Calculated properties

- calcium copper rhodium oxide Ca5Cu2Rh2O12 in No. 1: r2SCAN meta-GGA volume 12.6 Å³ per atom
- yttrium hafnium phosphide YHf2P3 in No. 71: r2SCAN meta-GGA reflectance (450 nm) 34 %, reflectance (550 nm) 31 %, reflectance (633 nm) 30 %, reflectance (650 nm) 30 %
- Rb4U5O16Cl2 in No. 14: r2SCAN meta-GGA distance to the next valence band 0.00 eV
- sodium copper americium fluoride NaCu2AmF8 in No. 97: r2SCAN meta-GGA calculated band gap 0.54 eV
- zirconium manganese iridium silicide Zr2MnIr4Si3 in No. 115: r2SCAN meta-GGA quadrupole coupling size (Mn) 0.988 MHz, highest NQR line (Mn) 0.296 MHz
- NH4WCl6 in No. 15: r2SCAN+U+rVV10 electron density of states mass 9.9 m_e, effective density of conduction states at 300 K 7.8e+20 per cm³, distance to the next conduction band of its spin 0.02 eV, hole mass 7.5 m_e, hole density of states mass 7.8 m_e, effective density of valence states at 300 K 5.4e+20 per cm³
- scandium gold aluminum germanide ScAuAl4Ge2 in No. 166: r2SCAN meta-GGA shear modulus 52.8 GPa, Young's modulus 133 GPa, Poisson ratio 0.26, density 5.45 g/cm³, hydrostatic bulk modulus 92.5 GPa, universal anisotropy index 0.22
- MgAl2Se4 in P-42m: r2SCAN+rVV10 gap slope with pressure 97.2 meV/GPa, calculated gap slope with log volume -4.38 eV, calculated least direct gap slope with log volume -4.26 eV, hydrostatic bulk modulus 45.0 GPa
- SrAg2SiSe2S2 in No. 5: r2SCAN meta-GGA energy above hull 22 meV/atom, cohesive energy 3.84 eV/atom, density 4.87 g/cm³
- thallium platinum sulfide TlPt2S3 in No. 166: r2SCAN+rVV10 field gradient Vzz (Tl) -17.3 ×10²¹ V/m², field gradient's asymmetry (Tl) 0.00, field gradient Vzz (S) -6.00 ×10²¹ V/m², field gradient's asymmetry (S) 0.15, quadrupole coupling size (S) 10.1 MHz, highest NQR line (S) 5.06 MHz
- CoNi6Al in P4/mmm: r2SCAN meta-GGA magnetisation 0.72 T, spin polarisation at Fermi level -63 %
- C12H11Br2NO4 in P-1: r2SCAN+rVV10 electron density of states mass 6.6 m_e, effective density of conduction states at 300 K 4.3e+20 per cm³, distance to the next conduction band 0.05 eV, hole mass 6.2 m_e, hole density of states mass 5.4 m_e, effective density of valence states at 300 K 3.2e+20 per cm³